First-principles data

Q: What does HSE06+D3 give for a two-dimensional structure of ZrSn2S2Se4 in No. 12 (1 layer)?
A: The E_vac − E_CBM is 5.37 eV.

Task: estimate the MACE-MPA-0 (machine-learned potential) result for V3Ag2 in No. 139 (remark: doubtful: it relaxed to a cell whose proportions differ from the given one's by over 8%).
Answer: elastic stiffness constant C44 47.14 GPa, ν_H 0.376, polycrystalline longitudinal sound velocity 4.312 km/s, transverse sound velocity v_t of the polycrystalline aggregate 1.925 km/s and elastic Debye temperature θ_D 260.0 K

Task: estimate the DFT-LDA result for B19′ NiTi (remark: doubtful: it includes the strain energy of another functional's geometry).
Answer: formation energy per atom -0.41 eV/atom
When NiTi (CsCl type, Pm-3m) is measured, the formation enthalpy is -15.9 kcal/mol (298 K).

Q: What does r2SCAN meta-GGA give for TiNi4 in No. 87?
A: The bulk modulus K is 211 GPa.